Calculated properties

Within PBEsol, orthorhombic CaSn2Pb2S5 in Imm2, orthorhombic is found to have a V/N of 24.4 Å³/atom.